Simulation summary

| Formula | Symmetry | expt. | Theory | Remark | Magnetization M [μ_B/atom] |
|---|---|---|---|---|---|
| cobalt manganite | Fd-3m | CoMn2O4 (spinel): saturation moment per atom 0.014 μB (4 K) | RPBE | not the ground state | 1.00 |